{"compound": "InGaZnO4 (amorphous, low density, 4.75 g/cm³)", "system": "Zn atom (bonded to 3 O at 1.81 to 2.01 Å), pristine, quenched model 8", "method": "LAK on r2SCAN geometries", "remark": "such values missed their lab check; a learned potential made the glass; the sign means little, as η is near 1", "⁶⁷Zn quadrupole coupling constant (C_Q) [MHz]": -45.9}